First-principles data

crystal	system	method	remark	result
clean W(110)	reaction [C2H6N]* + HfCl4 → Cl* + [C2H6N]HfCl3 at a full inhibitor layer of bis(dimethylamino)dimethylsilane (bound by SiMe2(NMe2)2 → SiC4H12N* + C2H6N*; 1.3 per nm²), 10 Pa gas pressure, 1.48 nm² cell	transition-state theory on r2SCAN+rVV10	not checked against measurements; with estimated vibrations	log10 of the first-order pre-exponential factor for reaction of the adsorbed species in s⁻¹ at 250 °C 11.3
bare Cu(111)	reaction Si(NCO)4 → Si(NCO)3* + NCO* at a full inhibitor layer of butanethiol (bound by BuSH → C4H9S* + ½ H2; 6.1 per nm²), less one molecule per cell,, 1.48 nm² cell, gas at 10 Pa	transition-state theory on r2SCAN+rVV10	not checked against measurements; a higher saddle may lie on the way; from a constrained structure, not a true saddle; with estimated vibrations	log10 of the first-order pre-exponential factor for reaction of the adsorbed species in s⁻¹ at 250 °C 11.8; log10 of the surface reaction rate constant relative to the adsorbed state, k in s⁻¹, T = 250 °C -13.0
clean Ru(0001)	reaction Ru(tmm)(CO)3 → Ru(tmm)(CO)2* + CO* (Ru(tmm)(CO)3 = tricarbonyl(trimethylenemethane)ruthenium) at a full inhibitor layer of 1,3-diisopropylimidazol-2-ylidene (bound by IiPr → C9H15N2* + ½ H2; 1.9 per nm²), less one molecule per cell,, 10 Pa gas pressure, 1.57 nm² cell	transition-state theory on r2SCAN+rVV10	not checked against measurements; a higher saddle may lie on the way; with estimated vibrations	log10 of the first-order pre-exponential factor for reaction of the adsorbed species in s⁻¹ at 250 °C 13.1; log10 of the surface reaction rate constant relative to the adsorbed state, k in s⁻¹, T = 250 °C 12.1